Computed values

optB88-vdW//rev-vdW-DF2 run on the reaction Co(tmeda)Cl2* + H* → Co(tmeda)Cl* + HCl* on Si-terminated CoSi2(111), tmeda: tetramethylethylenediamine (remark: this method puts whole depositions too far uphill) finished: energy of reaction with all species adsorbed separately = 0.28 eV
LC-ωPBE-D3(BJ)/SMD//B3LYP-D4 run on the aqueous cleavage of the Al-O bond of Al(OH)2(H2O)-OAl(OH)2(H2O) (a cluster model of Al2O3) by HBr, 3 further explicit waters, etchant at 1 mol/L, its parts already together, direct path with no adduct (remark: this method missed its lab check; the metal has fewer neighbors than in many solids, so may react far more easily than its film; the metal may hold too few waters; ωB97M-V's barriers on metals are below measured ones; forms with a further bridge, which can be much lower, were left out) finished: overall free-energy barrier ΔG‡ (25 °C, largest climb from the reactants or any earlier minimum) = 48.0 kJ/mol, log10 of the Eyring rate constant per bond (s⁻¹) at 25 °C and 1 M preassociated etchant = 4.4
ωB97M-V//ωB97X-D3(BJ) run on gaseous CoOF2, name: difluorooxocobalt (remark: the doublet is spin-contaminated, so the true gap may differ much) finished: Eel(doublet) − Eel(quartet) = 0.45 eV
RPBE//rev-vdW-DF2 run on CH3C(CH3)NH/Mo(110) adsorption system (remark: the same calculation in rev-vdW-DF2 missed its lab check) finished: binding energy to the surface (negative if bound) = -0.82 eV, ΔEf (vs. CH4(g), NH3(g), H2(g)) = 2.66 eV
TASK on r2SCAN geometries run on Si (Fd-3m) with Sn on 1.56% of the Si sites (7.7×10²⁰ cm⁻³), periodic array of neutral dopants, at the undoped r2SCAN lattice, no spin-orbit coupling (remark: not checked against measurements) finished: calculated Eg (undoped host) = 1.024 eV, calculated doped-supercell band gap (filled to empty bands, sampled k-points) = 0.982 eV
r2SCAN+rVV10//rev-vdW-DF2 run on POF3 adsorbed on Co(0001) (remark: the same calculation in rev-vdW-DF2 missed its lab check on binding energies; some starts fell apart, so it may be short-lived) finished: Gibbs free energy change on adsorption (harmonic) at 200 °C and 10 Pa = 0.66 eV, Gibbs free energy change on adsorption (harmonic) at 300 °C and 10 Pa = 0.88 eV, Gibbs free energy change on adsorption (harmonic) at 400 °C and 10 Pa = 1.10 eV
B2GP-PLYP-D3(BJ)//ωB97X-D3(BJ) run on gas-phase ion-pair formation e⁻ + In(CH2tBu)Cl2 → In(CH2tBu)Cl⁺ + Cl⁻ + e⁻ (remark: not checked against measurements) finished: thermochemical threshold Eth(0 K) = 6.90 eV
scalar-relativistic ωB97M-V run on isolated neutral He–Mn atom pair, head-on impact, CM-frame energies, lowest electronic state obtained (remark: not checked against measurements) finished: r_min(E = 1000 eV) = 0.2177 Å, r_min(E = 3000 eV) = 0.1156 Å
rev-vdW-DF2 run on an adlayer of atomic Ni on Ni-terminated δ-Ni2Si(100) (axes b < a < c), 1.05 nm² cell (remark: not checked against measurements; lies above a mixture of thinner and denser layers in rev-vdW-DF2; the program warned about an electronic state) finished: adlayer formation energy per adsorbate at 15.3/nm², with bulk Ni as the reference state = 0.25 eV
PBEsol + Boltzmann transport with a constant relaxation time run on yttrium nickel phosphide YNi4P2 (P42/mnm, tetragonal), after r2SCAN structural relaxation (remark: the same calculation in r2SCAN missed its lab check on Hall coefficients for a constant mean free path) finished: initial slope dρ_H/dB of the ordinary Hall resistivity for B ∥ a at 295 K (negative if electron-like) = 3.60 ×10⁻¹⁰ m³/C, low-field ordinary RH (295 K, H ∥ c) = 8.57 ×10⁻¹⁰ m³/C, orientation-averaged normal Hall coefficient at 295 K (low field, negative for n-type conduction) = 5.26 ×10⁻¹⁰ m³/C
RPBE//rev-vdW-DF2 run on the reaction 1/2 [CoCl2]2(g) + 3 Si2Cl6(g) → CoSi(s) + 5 SiCl4(g) (remark: this method missed its lab check, putting depositions too far uphill) finished: ΔE_rxn (electronic) = -3.22 eV, thermodynamic driving force as ΔG of reaction at 200 °C, each gas at 1 bar = -3.78 eV, thermodynamic driving force as ΔG of reaction at 300 °C, each gas at 1 bar = -3.88 eV, thermodynamic driving force as ΔG of reaction at 400 °C, each gas at 1 bar = -3.97 eV
r2SCAN meta-GGA run on O vacancy near an interface of the HfO2/SiO2/Si(001) stack, 1.1 Å into the amorphous SiO2 from interface 1, the upper (001) face of Si against SiO2, total charge 0, reaction: Si-Si + HF → Si-F + H-Si (remark: one path at one site in one model; may include a change elsewhere in the stack; not checked against measurements) finished: EIS relative to neutral site + HF(g) = -0.32 eV, transition-state energy, ETS, with the bare neutral site and HF in the gas phase as the energy zero = 0.57 eV, energy of the reaction-path end point relative to the neutral site and HF at infinite separation = -2.85 eV
r2SCAN-D4//ωB97X-D3(BJ) run on gaseous ZrCl2(OtBu)⁻, singlet, anion of: (tert-butoxo)dichlorozirconium finished: singlet–triplet electronic energy gap (ET − ES) = 0.06 eV
PBEsol on HSE06 geometries run on α-Al2O3, point defect C(O), 0 charge state, S = 1, near-C2 symmetry (remark: such values missed their lab check; not corrected for spin contamination; values under 150 MHz may be the supercell's) finished: ZFS parameter D (spin-spin only) = 18345 MHz, absolute value of the rhombic ZFS parameter E (spin-spin part) = 115 MHz
transition-state theory on r2SCAN+rVV10 run on clean Ru(0001) surface, MoCl5 adsorbed on a full inhibitor layer of butanethiol (bound by BuSH → C4H9S* + ½ H2; 5.7 per nm²), less one molecule per cell,, A = 1.57 nm² per cell (remark: not checked against measurements; it binds more strongly between the inhibitors; the adsorbed precursor is ionized, so this holds only at about one per cell; with estimated vibrations) finished: activation energy for molecular desorption from the Arrhenius equation at 400 °C = 1.96 eV, log10 of the prefactor of molecular desorption in s⁻¹ at 400 °C = 16.8, log10 k_des (k_des in s⁻¹) for desorption of the intact molecule at 250 °C = -2.1, log10 k_des (k_des in s⁻¹) for desorption of the intact molecule at 400 °C = 2.1, log10 k_des (k_des in s⁻¹) for desorption of the intact molecule at 550 °C = 4.8
r2SCAN meta-GGA run on near-interfacial V_O in an amorphous Al2O3/InGaZn4O7 bilayer, both layers amorphous, 0.7 Å into the amorphous Al2O3 from interface 1, total charge +2, reaction: H in the O vacancy + H on a nearby anion → the vacancy + H2 (remark: one path at one site in one model; the reactants have a lower arrangement; only H's modes are counted, with one too many at the saddle; not checked against measurements) finished: ΔZPE of the forward barrier for H = -0.008 eV, ZPE(TS) − ZPE(initial state), D isotope = -0.005 eV, ΔE_ZPE,rev (H) = 0.071 eV, ΔZPE of the reverse barrier with deuterium = 0.050 eV, ZPE correction to ΔE_rxn with ordinary hydrogen (protium) = -0.078 eV, difference in zero-point energy between products and reactants, with deuterium = -0.056 eV